First-principles data

Formula	System	Functional	Remark	Permeation energy barrier ΔE_perm (top of the easiest pathway through the glass, with the free gas as zero) [eV]	Diffusion activation energy E_D (maximum along the most favourable pathway through the glass, measured from the most stable site) [eV]
ordinary-density a-SiO₂ constructed with a bond-switching algorithm	one H2 molecule, bottleneck geometry for a single cell: centre to nearest atom of the empty glass 2.12 Å, ring composition 8 Si and 8 O, shortest guest–glass separation H···O 2.41 Å	r2SCAN on r2SCAN+rVV10 geometries	the same calculation in r2SCAN+rVV10 missed its lab check on average over such films; the glass is a bond-switching model	0.40	0.43